First-principles data

Task: estimate the r2SCANh result for trigonal NbTaCaO6 (P3, #143).
Answer: net moment 0.00 μB per atom